DFT results

Calculations on H_Co in CoSi2(110) (Co/Si-terminated, site depth 3.8 Å) (H displaced to one side of the vacant site, energy includes forming the vacancy) with rev-vdW-DF2 yield a height of the hydrogen atom over the uppermost atoms of the pristine surface of -2.78 angstrom, a H off-centering distance of 1.02 angstrom, a nearest-neighbor H–Si distance of 1.72 angstrom, a net charge on hydrogen (Bader partitioning) of -0.67 e and a largest host-lattice atomic displacement u_max of 0.19 angstrom.